HSE06-D3(BJ)//r2SCAN+rVV10 run on H-covered Ge(001)-2×1, reaction H* + H* → H2(g) (recombinative desorption) with one atom from each of two neighbouring top atoms that aren't dimerised (GeH-H and GeH-H), 2.56 nm² cell (remark: not checked against measurements) finished: reaction energy ΔEr to the isolated products = 0.02 eV, ΔE(ads. products), pre-desorption reaction energy = -0.01 eV, desorption energy of the gaseous product = 0.02 eV
PBEsol on rescaled r2SCAN geometries (VASP) run on Si (space group Fd-3m, No. 227), aluminum replacing silicon at the intrinsic stacking fault on the (111) plane, q = 0, impurity together with the carrier it contributes, as at high dopant concentration (remark: not checked against measurements) finished: segregation energy at the site closest to the fault plane (negative = bound) = -0.126 eV
rev-vdW-DF2 run on bare (-111) surface of monoclinic HfO2, band of the skeletal bend at Mo bonded to Cl and four O (mixed with the skeletal bend at Hf bonded to seven O; one mode per cell) at the reacting site after the step MoO2Cl2 → MoO2Cl* + Cl*, 1.3 nm² per periodic cell (remark: not checked against measurements; the product may have lower forms) finished: absolute IR intensity A per cell (E-field perpendicular to the surface) = 27 km/mol
HSE06 hybrid DFT run on zinc-blende SiGe (space group F-43m), Sb on Si's site next to a vacancy of Ge, an ordered alloy, net spin 1 μB at charge 0 and 0 μB at charge -1 (remark: the same atoms are lower as another defect; may be a broken-symmetry spin state; it has rearranged away from the named sites; a lower electronic state was found; one vibration describes it poorly; such values missed their lab check) finished: Huang–Rhys factor on the q = 0 potential energy surface, starting from the q = -1 structure = 40, effective mode energy in charge state 0, one-dimensional 0/-1 configuration coordinate = 9 meV, Huang–Rhys factor on the q = -1 potential energy surface, starting from the q = 0 structure = 9.4, effective mode energy in charge state -1, one-dimensional 0/-1 configuration coordinate = 13 meV, luminescence band width at 0 K for capture of a hole by the defect with charge -1 = 0.04 eV
ωB97M-V/SMD//B3LYP-D4 run on the aqueous cleavage of the Si-Ge bond of Si(GeH3)2(OH)-GeH3 (a cluster model of SiGe) by OH⁻, 3 further explicit waters, etchant at 1 mol/L, associative path (remark: this method missed its lab check) finished: E_elec(PC) rel. to isolated reactants = -143.6 kJ mol⁻¹
r2SCAN meta-GGA run on amorphous InGaZnO4, Zn atom (bonded to 4 O; 2.48 Å from the defect) at interstitial H (charge +1; as a hydroxyl; nearest metals Zn at 2.4 Å, Zn at 2.5 Å, Zn at 2.5 Å, In at 2.7 Å and Ga at 2.9 Å) (remark: such values missed their lab check; a learned potential made the glass) finished: C_Q(⁶⁷Zn) = -25.7 MHz, asymmetry parameter of the nuclear quadrupole interaction = 0.34
r2SCAN+rVV10 run on one Ta atom on free-standing monolayer 1H-MoS2 with a vacancy of one Mo and three of its S neighbours (cut from the upper face), where it lands from above, in a periodic sheet of 77 atoms finished: top filled electronic level, measured from the vacuum level on the side where the atom sits = -6.01 eV, lowest unoccupied eigenvalue aligned to the electrostatic vacuum potential on the atom's side = -5.74 eV
RPBE//rev-vdW-DF2 run on BH adsorbed on Ru(10-11) (remark: the same calculation in rev-vdW-DF2 missed its lab check) finished: formation energy w.r.t. BH3(g) + H2(g) = -2.09 eV
RPBE-D3//r2SCAN+rVV10 run on 3-hexyne adsorbed on β-Si3N4(0001) with 6.0 NH2 and 6.0 NH per nm², not dissociated, surface concentration 0.67E14 cm-2 (remark: not checked against measurements) finished: adsorption energy E_ads (negative = exothermic) = -0.56 eV
transition-state theory on optB88-vdW//r2SCAN+rVV10 run on clean (110) surface of molybdenum, reaction MoO2Cl2 → MoO2Cl* + Cl* at a full inhibitor layer of ethanol (bound by EtOH → C2H5O* + ½ H2; 5.9 per nm²), in-plane cell area 1.54 nm², pressure of the gas 10 Pa (remark: not checked against measurements; from a constrained structure, not a true saddle; the adsorbed precursor is ionized, so this holds only at about one per cell; the inhibitors move aside, over an unknown barrier; the top may be a constrained point on the way into the layer; with estimated vibrations) finished: Arrhenius activation energy for reaction from the adsorbed state (400 °C) = 0.40 eV, log10 of the first-order rate constant for reaction of the adsorbed species, in s⁻¹, at 400 °C = 8.9
r2SCAN+rVV10 run on Mo/Cu(100) (single adatom) finished: exchange-reaction energy with a surface atom = -0.514 eV
r2SCAN+rVV10//rev-vdW-DF2 run on CH3CHC* dissociation to CH2CHC* + H* at the (211) surface of rhodium (remark: the same calculation in rev-vdW-DF2 missed its lab check; the slab's lower magnetic state isn't used) finished: forward activation barrier from the adsorbed reactant = 0.18 eV
DFT (PBEsol) run on cluster of 6 Cu atoms on a MoTe2 monolayer, not reacted with the substrate (remark: the same calculation in r2SCAN+rVV10 missed its lab check) finished: energy of the heaped or upright form less the flat-lying form = -0.20 eV
PBE0-D3(BJ)//ωB97X-D3(BJ) run on gas-phase ion-pair formation e⁻ + Rh(acac)3 → Rh(acac)2⁺ + acac⁻ + e⁻, acac: acetylacetonato (remark: not checked against measurements; a ground state's spin is unsure) finished: 0 K thermochemical threshold energy = 7.51 eV
HSE06 hybrid DFT run on interstitial H near the interface of SiO2 on 4H-SiC(1-100), 5.6 Å into the amorphous SiO2 from interface 2, bonded to 1 O at charge +1, bonded to 1 Si at charge -1 (remark: one site in one model; the H stays a proton, with its electrons on the stack's own atoms) finished: net magnetic moment (spin only) in charge state 0 = 1 μB, shortest bond distance from the H atom, to a neighbouring O, charge state 0 = 0.959 Å, IAO charge of the H atom, charge state 0 = 0.41 e, largest atomic Hirshfeld spin population, on Si, charge state 0 = 0.61 μB
r2SCAN meta-GGA run on an extra Na atom in amorphous Si4O5N2, charge +1, mean over cells (remark: not checked against measurements; a learned potential made the glass) finished: effective migration barrier over 10 Å, measured from the lowest site = 0.90 eV
CCSD(T)//ωB97X-D3(BJ) run on the gas-phase dissociative electron attachment e⁻ + SiH3(NiPr2) → SiH2(NiPr2) + H⁻ (remark: not checked against measurements) finished: 0 K thermochemical threshold energy = 3.06 eV
optB86b-vdW run on a bilayer of α-In2Se3-type Ga2Se3 (fourfold side down) sliding from AbBcA BcCaB to AbBcA CaAbC stacking, sites lettered from the bottom, anions in capitals (remark: not checked against measurements; rough, as the gap is nearly or fully closed; sensitive to the choice of valence shells) finished: interlayer binding energy (in AbBcA BcCaB stacking) = 20.18 meV/Å², peak interlayer shear stress (out of AbBcA BcCaB stacking) = 369 MPa
optB88-vdW//rev-vdW-DF2 run on the reaction MoO2(HBr)NBr* → MoO2NBr* + HBr* on Mo/N-terminated β-Mo2N(001) (remark: this method puts whole depositions too far uphill) finished: ΔE_rxn (species adsorbed separately) = -0.25 eV
scalar-relativistic LDA run on isolated neutral O–Re diatomic system, lowest potential curve found, separated-atom asymptote set to zero (remark: not checked against measurements) finished: pair interaction energy at an interatomic distance of 0.5 Å = 875.4 eV, pair interaction energy at an interatomic distance of 0.6 Å = 473.5 eV, pair interaction energy at an interatomic distance of 0.7 Å = 258.5 eV
r2SCAN ΔSCF on r2SCAN+rVV10 geometries run on α-cristobalite SiO2(101) with 4.9 single silanols per nm², C atom (in C6H15HfN2; bonded to 2 H, N and C) of the adsorbed product of the step O-Hf(NEtMe)3* → O-Hf(NEtMe)(NMeCHMe)* + HNEtMe (earlier: Hf(NEtMe)4 binds at O-H and loses NEtMe as HNEtMe), coverage 0.61 per nm² (remark: not checked against measurements; the product may have lower forms) finished: EB(C 1s) − EB(C 1s of C bonded to 2 H, N and C in gas-phase Hf(NEtMe)4) = -0.04 eV, initial-state part of the C 1s shift (relative to C bonded to 2 H, N and C in gaseous Hf(NEtMe)4) = 0.44 eV, final-state (screening) part of the C 1s shift (relative to C bonded to 2 H, N and C in gaseous Hf(NEtMe)4) = -0.48 eV
r2SCAN-D4//PBE0-D3(BJ) run on gas-phase reaction Al(CH2CHCH2)(N(CH3)2)2 → Al(N(CH3)2)2 + CH2CHCH2 (remark: not checked against measurements) finished: heat of reaction, ΔH, at 298 K = 249.4 kJ mol⁻¹
ωB97M-V//ωB97X-D3(BJ) run on the gas-phase ion-pair formation e⁻ + Cu(nacnac)(PH3) → Cu(PH3)⁻ (as loosely held pieces) + nacnac⁺ (rearranged) + e⁻, nacnac: N,N'-dimethyl-2,4-pentanediiminato (remark: not checked against measurements) finished: 0 K thermochemical threshold energy = 7.70 eV
transition-state theory on rev-vdW-DF2//r2SCAN+rVV10 (no better than guessing on published processes) run on clean Ru(0001) vs. amorphous SiO2 with 4.1 OH/nm², initial uptake of (benzene)(1,3-cyclohexadiene)ruthenium after the inhibitor acetic acid (100 Pa; a layer with a one-molecule gap in each cell wherever it stays), under 10 Pa of precursor (remark: this method missed its lab check on sticking probabilities; first steps on ideal surfaces, not a film's selectivity; one patch of a glass that a learned potential made; the limits are for a further step that takes 1 s or no time; the slab has a lower form; this approach missed its lab check on selectivity; uptake on Ru(0001) is rough; uptake on SiO2 is rough) finished: lower estimate of log10 of the relative uptake rate, Ru(0001) vs. SiO2, at T = 150 °C = -12.1, upper limit of the common logarithm of the uptake rate on Ru(0001) divided by that on SiO2, 150 °C = -3.3